amorphous SiO₂ film surface with an areal OH density of 4.1/nm², reaction [C4H12NSi]* + Mo(C6H6)2 → [C4H12NSi]Mo(C6H6)* + C6H6 at a full inhibitor layer of bis(dimethylamino)dimethylsilane (bound by SiMe2(NMe2)2 + H* → SiC4H12N* + C2H7N; 2.1 per nm²), less one molecule per cell,, slab cell with a surface area of 1.45 nm² by r²SCAN+rVV10 (remark: not checked against measurements; a structure isn't fully relaxed; from a constrained structure, not a true saddle; one patch of a glass that a learned potential made; the reference layer relaxed to a lower form; the slab has a lower form) -> transition-state energy (relative to the separated reactants) 1.92 eV
bare (110) face of molybdenum, reaction [C5H13O2Si]* + Mo(CO)6 → [C5H13O2Si]Mo(CO)5* + CO at a full inhibitor layer of trimethoxy(propyl)silane (bound by Si(nPr)(OMe)3 → SiC5H13O2* + CH2O* + ½ H2; 2.0 per nm²), slab cell with a surface area of 1.54 nm² by rev-vdW-DF2//r²SCAN+rVV10 (remark: not checked against measurements; the top may be a constrained point on the way into the layer) -> transition-state energy (relative to the separated reactants) 0.53 eV
amorphous Ta2O5 with 4.7 OH per nm², reaction HfI4 → HfI3* + I*, 1.27 nm² cell by ωB97M-V//r²SCAN+rVV10 (remark: r2SCAN+rVV10 missed its lab check on barriers; a lower path may exist; one patch of a glass that a learned potential made; the saddle covers only part of the step; the slab has a lower form) -> transition-state energy (relative to the separated reactants) -2.01 eV
bare Ru(0001), reaction RuO4 → RuO3* + O* at a full inhibitor layer of hexanethiol (bound by HexSH → C6H13S* + ½ H2; 5.7 per nm²), 1.57 nm² cell by r²SCAN+rVV10 (remark: not checked against measurements; other bonds change too; the inhibitors move aside, over an unknown barrier; the top may be a constrained point on the way into the layer) -> transition-state energy (relative to the separated reactants) -0.21 eV, shift of the transition-state energy by the inhibitor (inhibited less uninhibited surface, each at its best site) 5.05 eV
amorphous HfO₂ film surface with an areal OH density of 6.7/nm², reaction O-H* + Ru(tmm)(CO)3 → O-Ru(CO)3(tmm·H)* (Ru(tmm)(CO)3 = tricarbonyl(trimethylenemethane)ruthenium) at a full inhibitor layer of trimethoxy(propyl)silane (bound by Si(nPr)(OMe)3 + H* → SiC5H13O2* + CH4O; 2.5 per nm²), less one molecule per cell,, slab cell with a surface area of 1.19 nm² by r²SCAN+rVV10 (remark: not checked against measurements; one patch of a glass that a learned potential made) -> transition-state energy (relative to the separated reactants) 0.81 eV, activation barrier (from the adsorbed state) 1.51 eV, shift of the transition-state energy by the inhibitor (inhibited less uninhibited surface, each at its best site) 0.51 eV
bare (110) face of tungsten, reaction Hf(NMe2)4 → C8H23HfN4* + H* (by C-H scission; Hf(NMe2)4 = tetrakis(dimethylamido)hafnium) at a full inhibitor layer of diethyl sulfide (bound by Et2S → C2H5S* + C2H5*; 2.7 per nm²), slab cell with a surface area of 1.48 nm² by optB88-vdW//r²SCAN+rVV10 (remark: not checked against measurements; the inhibitors move aside, over an unknown barrier) -> transition-state energy (relative to the separated reactants) 0.68 eV, activation barrier (from the adsorbed state) 1.61 eV, shift of the transition-state energy by the inhibitor (inhibited less uninhibited surface, each at its best site) 3.60 eV, reaction energy (from the separated reactants to the adsorbed products) -0.02 eV
amorphous Si₃N₄ film surface with NH₂ and NH site densities of 4.3 and 4.3 nm⁻², respectively, reaction [C2H2N3]* + Hf(NMe2)4 → NMe2* + [C2H2N3]Hf(NMe2)3 (Hf(NMe2)4 = tetrakis(dimethylamido)hafnium) at a full inhibitor layer of 1,2,4-triazole (bound by triazole + NH2* → C2H2N3* + NH3; 3.4 per nm²), slab cell with a surface area of 1.16 nm² by r²SCAN+rVV10 (remark: not checked against measurements; its edge-sharing tetrahedra may be unusually reactive; one patch of a glass that a learned potential made; the slab has a lower form) -> transition-state energy (relative to the separated reactants) 0.57 eV, activation barrier (from the adsorbed state) 1.74 eV, reaction energy (from the separated reactants to the adsorbed products) -1.88 eV, reaction energy (from the separated reactants to the separated products) -0.93 eV
amorphous hydrogenated silicon carbide (a-SiC:H) containing 42 at.% hydrogen (Si₄₀C₄₄H₆₀ model), reaction Si-C + NH3 → Si-NH2 + H-C of one molecule with one Si-C bond, at one 1.91 Å bond picked for a low transition state and for a low product, with the attacked Si bonded to 1 H and 3 C, and the leaving C to 1 H and 3 Si at angles of 101°, 103° and 131° to the bond by r²SCAN on r²SCAN+rVV10 geometries (remark: barely checked against measurements; the glass is a bond-switching model; probably about 0.2 eV too low, to judge by coupled cluster on molecules) -> transition-state energy (relative to the free gas and the empty glass) 1.27 eV, activation barrier (from the molecule's lowest state beside the bond) 0.97 eV
Al₂O₃ in non-crystalline form, reaction Al-O + CH3OH → Al-OCH3 + H-O of one molecule with one Al-O bond, one representative scissile bond (1.91 Å), attacked Al centre bound to 5 O, leaving-group O bound to 4 Al at 91°, 92° and 156° to the scissile bond by rev-vdW-DF2 on r²SCAN+rVV10 geometries (remark: barely checked against measurements; a learned potential made the glass; other bonds change too; probably about 0.2 eV too low, to judge by coupled cluster on molecules; the search is unsure in glasses with a metal; the attacked bond doesn't fully break; includes a lasting rearrangement of the glass) -> transition-state energy (relative to the free gas and the empty glass) 4.42 eV
organosilicate glass (SiCOH) with 25% of its bridges as Si-CH₂-Si (Si₃₂C₁₆O₄₈H₃₂ model), reaction Si-O + HBr → Si-Br + H-O of one molecule with one Si-O bond, one bond chosen as representative, 1.6 Å long, coordination 4 O at the attacked Si and 2 Si at the leaving O, angle at that O 158° by rev-vdW-DF2 on r²SCAN+rVV10 geometries (remark: barely checked against measurements; the glass is a bond-switching model; probably about 0.2 eV too low, to judge by coupled cluster on molecules; the attacked bond doesn't fully break) -> transition-state energy (relative to the free gas and the empty glass) 1.67 eV, activation barrier (from the molecule's lowest state beside the bond) 2.04 eV
Y₂Si₂O₇ in non-crystalline form, reaction Si-O + H2O → Si-OH + H-O of one molecule with one Si-O bond, for a representative 1.66 Å bond between the Si under attack (bound to 4 O) and the leaving-group O (bound to 1 Si and 2 Y, at 99° and 126° to the bond) by r²SCAN on r²SCAN+rVV10 geometries (remark: barely checked against measurements; a learned potential made the glass; other bonds change too; probably about 0.2 eV too low, to judge by coupled cluster on molecules; the search is unsure in glasses with a metal; a higher saddle may lie on the way) -> transition-state energy (relative to the free gas and the empty glass) 1.44 eV
clean C54-TiSi₂(001), reaction [C2H6N]* + HfCl4 → Cl* + [C2H6N]HfCl3 at a full inhibitor layer of (dimethylamino)trimethylsilane (bound by SiMe3(NMe2) → SiC3H9* + C2H6N*; 1.3 per nm²), slab cell with a surface area of 1.57 nm² by optB88-vdW//r²SCAN+rVV10 (remark: not checked against measurements; from a constrained structure, not a true saddle; the slab has a lower form; the top may be a constrained point on the way into the layer) -> transition-state energy (relative to the separated reactants) -0.66 eV